compound & functional & remark & result \\
\hline
individual Mo adatom at the Rh(111) B-step with triangular microfacets & transition-state theory on r²SCAN+rVV10 with PBEsol's prefactor & this method missed its lab check on barriers; the adatom is metastable, as it's lower once it enters or rearranges the surface; the slab's magnetism may be an artefact & per-path rate constant for interlayer hopping down the step at 25 °C 3100 s⁻¹; per-path rate constant for interlayer hopping down the step at 100 °C 210000 s⁻¹; per-path rate constant for interlayer hopping down the step at 250 °C 2.6e+07 s⁻¹; per-path rate constant for interlayer hopping down the step at 400 °C 3.7e+08 s⁻¹ \\
gas-phase fragmentation of Sn(SiCl$_{3}$)Cl$_{3}$⁺ to Cl⁺ and neutral Sn(SiCl$_{3}$)Cl$_{2}$ & ωB97M-V//ωB97X-D3(BJ) & not checked against measurements & dissociation energy D_0 6.73 eV \\